Computed values

Formula; Space group; Case; Method; Density of electronic states g(E) within roughly 0.4 eV on either side of the Fermi level [states/eV per atom]
Si₅C₃Ge₂; R3m; neutral C_{Si} (site 5 of 5), 30-atom simulation cell; GFN1-xTB (tight binding); 0.201
Nb8FeCoSi2; P422; -; PBEsol; 0.985